Simulation summary

1. SrScRhS4 [P2_1/m]: r2SCAN formation energy -1.69 eV per atom
2. Ba4TiIr2O12 [R-3m], (10-11) surface: r2SCAN surface energy 0.45 J/m²
3. Cs2Au2Sn [I4_1/amd]: r2SCAN formation energy -0.34 eV per atom
4. Sc2Ir4PtBeB2 [P4/mbm]: r2SCAN volume 12.8 Å³ per atom
5. SrYSnSb3 [P-3m1]: r2SCAN formation energy -0.85 eV per atom
6. Cr6PdGa4 [I4/mmm]: r2SCAN formation energy -0.15 eV per atom
7. GaTi3N4 [Pm]: r2SCAN net magnetic moment 0.00 μB per atom
8. LiYZrON2 [Imm2]: HSE06 computed least direct gap 2.87 eV, computed band gap with spin-orbit coupling 2.79 eV
9. Ir2MoO7 [P2_1/c]: r2SCAN+rVV10 volume 11.1 Å³ per atom
10. SrCuC [Pmmn]: r2SCAN density 4.53 g/cm³, energy above competing phases 147 meV/atom, cohesive energy 4.41 eV/atom, states at Fermi level 0.18 per eV per atom
11. MgZn2Be2Te5 [P-3m1]: r2SCAN+rVV10 volume 25.7 Å³ per atom
12. Y2IrGe [P21/m]: r2SCAN density 8.19 g/cm³, energy above competing phases 23 meV/atom, cohesive energy 5.75 eV/atom, states at Fermi level 0.70 per eV per atom